First-principles data

At the scalar-relativistic ωB97M-V level, a two-atom system of uncharged Au and Pb in free space (lowest electronic state found, head-on collision, by centre-of-mass energy) (remark: not checked against measurements; lacks spin-orbit coupling, which matters here) shows a minimum interatomic separation R$_{min}$ in a collision at 1 eV of 2.069 Å, a minimum interatomic separation R$_{min}$ in a collision at 3 eV of 1.980 Å, a minimum interatomic separation R$_{min}$ in a collision at 10 eV of 1.809 Å, a minimum interatomic separation R$_{min}$ in a collision at 30 eV of 1.595 Å and a minimum interatomic separation R$_{min}$ in a collision at 100 eV of 1.324 Å. According to RPBE//r2SCAN+rVV10, the removal of one surface atom as Ni(g) on initially bare NiSi(010), in the setting Pnma, whose b is the shortest axis, after adsorbing 3.5 I per nm² (1.13 nm² cell) (remark: not checked against measurements; a rebuilt layer, which a real surface needn't reach; an upper bound; the starting surface has a lower form) has an energy required for removal at the least strongly held site found, any ligands being taken from the surface of 5.01 eV. According to LAK on r2SCAN geometries, an O atom (bonded to 1 Ga and 2 Zn; 2.67 Å from the defect) at an O vacancy (charge 0; the missing O was bonded to 1 In, 1 Ga and 1 Zn; nearest metals Zn at 1.4 Å, Ga at 1.7 Å, In at 1.9 Å, Zn at 2.8 Å and Zn at 3.4 Å) in amorphous InGaZnO4 of low density (5.53 g/cm³) (remark: such values missed their lab check; a learned potential made the glass) has a C_Q (e²qQ/h) of ¹⁷O of 5.10 MHz. At the hybrid DFT (HSE06) level, N on O's site in Si2N2O [Cmc21] (charge +1, spin 1, about Cs symmetry, nucleus: N with 3 Si at 1.69 to 1.74 Å, 2.79 Å from the atom with the most spin, mean of 2 alike) (remark: HSE06, which gave the structure, may spread the hole too far) shows a p contribution to the site's PAW-sphere spin magnetisation of 0.038 electrons. At the transition-state theory with Eckart tunneling on PW6B95-D3(BJ)//ωB97X-D3(BJ) level, the protonolysis reaction SiF$_4$(g) + N$_2$H$_4$(g) → SiF$_3$NHNH$_2$(g) + HF(g) (remark: the same calculation in ωB97M-V missed its lab check on rates) shows a log₁₀[k$_∞$(100 °C)/(cm³ molec⁻¹ s⁻¹)] of -28.3, a log₁₀[k$_∞$(200 °C)/(cm³ molec⁻¹ s⁻¹)] of -25.2, a log₁₀[k$_∞$(300 °C)/(cm³ molec⁻¹ s⁻¹)] of -23.1 and a log₁₀[k$_∞$(400 °C)/(cm³ molec⁻¹ s⁻¹)] of -21.6. At the PBE0-D3(BJ)//ωB97X-D3(BJ) level, dissociative attachment of a free electron to an isolated AuI molecule to form Au⁻ and I (remark: not checked against measurements; includes a large, rough spin-orbit shift) shows a thermodynamic threshold (T = 0 K) of 0.28 eV. At the r2SCAN molecular dynamics level, the recoil ejection of SiF from the surface of Si0.5Ge0.5(100)-(2×1), with one H on each dimer atom, then modified (H replaced by F: 1.6 per nm²) (kick along the outward normal to the group SiF as a whole, which has 3 Si-Ge bonds to the surface and whose Si lies 1.53 Å below the highest atom, 1.22 nm² cell at 0 K, one trajectory after a recoil of 7.469 eV) shows a potential energy change at 110.8 fs of 5.78 eV, a potential energy change at 139.3 fs of 6.04 eV and a potential energy change at 173.8 fs of 6.19 eV. According to ωB97M-V//r2SCAN+rVV10, tricarbonyl(trimethylenemethane)ruthenium adsorbed on a full inhibitor layer of 3-hexyne (bound by hexyne + H* → C6H11*; 2.7 per nm²), less one molecule per cell, on a-TiO$_2$ slab with 4.1 surface OH per nm² (1.46 nm² cell) (remark: not checked against measurements; one patch of a glass that a learned potential made) has a molecular adsorption energy (negative if bound) of -0.78 eV. According to r2SCAN ΔSCF on r2SCAN+rVV10 geometries, a Ga atom (bonded to 3 C, and to O of the surface) of intact adsorbed GaMe3 on amorphous HfO$_2$ surface with OH at an areal density of 6.7 nm⁻² (coverage 0.84 per nm²) (remark: not checked against measurements; one small patch, and a learned potential made the glass) has a Ga 2p3/2 CLS (ref. Ga bound to 3 C in GaMe3 gas) of -2.69 eV, an initial-state part of the Ga 2p3/2 shift (relative to Ga bonded to 3 C in gaseous GaMe3) of -1.56 eV and a final-state (screening) part of the Ga 2p3/2 shift (relative to Ga bonded to 3 C in gaseous GaMe3) of -1.13 eV. At the r2SCAN+rVV10 level, Ta(NtBu)(NEt2)3 adsorbed on bare bixbyite Y2O3(111) (coverage 0.52 per nm², intact) shows a net Bader charge of the adsorbate of -0.16 e and an adsorbate-induced shift of the vacuum level of -0.32 eV. According to transition-state theory on rev-vdW-DF2//r2SCAN+rVV10, the reaction Ru(tmm)(CO)3 → Ru(tmm)(CO)2* + CO* (and then CO leaves to the gas; Ru(tmm)(CO)3 = tricarbonyl(trimethylenemethane)ruthenium) on disordered RuO$_2$ on Ru(0001) with an OH density of 3.8 nm⁻² (ruthenium native-oxide model) (1.57 nm² cell, gas at 10 Pa) (remark: this method missed its lab check on sticking probabilities; includes a change of the surface's moments; its electronic state is in doubt; one patch of a glass that a learned potential made; the adsorbed molecule has a nearly broken bond) has a log10 of the surface reaction rate constant relative to the adsorbed state, k in s⁻¹, T = 250 °C of 3.5. At the rev-vdW-DF2 with spin-orbit coupling level, a WS$_2$ multilayer with 3 layers ordered AbA, CaC, AbA from bottom to top (sites lettered from the bottom, anions in capitals) (remark: not checked against measurements) shows a layer-resolved CBM weight (layer 2, numbered bottom to top) of 57 % and a layer-resolved CBM weight (layer 3, numbered bottom to top) of 22 %.